{"formula": "BSG dielectric containing four boron atoms per 15 silicon atoms (represented by Si30B8O72)", "case": "one NH3 molecule, energetically preferred site in one glass model, centered 2.13 Å from the nearest atom of the unperturbed network, closest approach N–B at 1.66 Å", "xc": "r2SCAN+rVV10", "remark": "not checked against measurements; the glass is a bond-switching model", "solution energy E_sol (gas-phase reference, negative = bound) [eV]": -1.05, "zero-point energy (ZPE) contribution to the energy of solution [eV]": 0.18}
{"formula": "cubic Nb", "sg": "Im-3m, #229", "case": "interstitial Pd atom (Pd_i)", "xc": "optB86b-vdW on r2SCAN geometries", "remark": "not checked against measurements", "dissolution energy of Pd, referenced to bulk Pd [eV]": 2.65}
{"formula": "WN", "sg": "Pm-3m", "case": "interstitial V", "xc": "optB86b-vdW on r2SCAN geometries", "remark": "not checked against measurements", "dissolution energy of V, referenced to bulk V [eV]": -1.66}
{"formula": "tetragonal Ta4N5", "sg": "I4/m, #87", "case": "Zn-on-N substitution (Zn_N), most favorable crystallographically distinct site, rich conditions limited only by the pure elements or spontaneous vacancies, no other intermetallics or compounds included", "xc": "PBEsol on r2SCAN geometries", "remark": "not checked against measurements", "solution energy of Zn under Ta-rich conditions, relative to bulk Zn [eV]": 1.75, "solution energy of Zn under N-rich conditions, relative to bulk Zn [eV]": 4.02}
{"formula": "amorphous Y2Si2O7 with one added Mo atom", "case": "q = +1 e, Fermi level in mid-gap, arithmetic mean over the global-minimum sites of the cells", "xc": "HSE06 on r2SCAN geometries", "remark": "not checked against measurements; a learned potential made the glass", "insertion energy relative to an isolated Mo atom [eV]": -2.69}
{"formula": "single W impurity atom in a bond-switched amorphous SiO2 network at ordinary density", "case": "q = +2 e, Fermi level in mid-gap, arithmetic mean over the global-minimum sites of the cells", "xc": "PBEsol on r2SCAN geometries", "remark": "not checked against measurements; the glass is a bond-switching model", "dissolution energy relative to bulk W [eV]": 7.66, "insertion energy relative to an isolated W atom [eV]": -1.48}
{"formula": "TaSi2", "sg": "P6222", "case": "Hf on Si's site, rich limits set by the pure elements or spontaneous vacancies, ignoring other compounds", "xc": "optB86b-vdW on r2SCAN geometries", "remark": "not checked against measurements", "solution energy of Hf under Ta-rich conditions, relative to bulk Hf [eV]": 0.99, "solution energy of Hf under Si-rich conditions, relative to bulk Hf [eV]": 1.67}
{"formula": "HfC", "sg": "Fm-3m", "case": "Cd on Hf's site", "xc": "r2SCAN meta-GGA", "remark": "not checked against measurements", "solution energy of Cd relative to bulk Cd and bulk Hf [eV]": 7.30}